Formula; Space group; Case; Method; Calculated energy band gap [eV]
orthorhombic GaInNi4Sn2; Pmmm, no. 47; at the lattice parameters of Ni4InGaAl2; DFT-PBE; 0.00